| Formula | System | Theory | Length of the new oxygen–hydrogen bond in the reaction product [angstrom] |
|---|---|---|---|
| (101)-oriented α-cristobalite SiO₂ with 4.9 single surface silanol groups per square nanometer | etch step (*O)ZrF3 + HF(g) → *OH + ZrF4(g) (HF breaking the last Zr-O back bond; once the site has reacted with 2 HF; Zr in place of the reacting Si atom; the site also has a dative bond to *OH), in-plane cell area of 1.63 nm² | r2SCAN+rVV10 | 0.96 |